Simulation summary

## Sr2ZnO3 (space group Imm2)
r²SCAN results
net magnetization: 0.00 μB/atom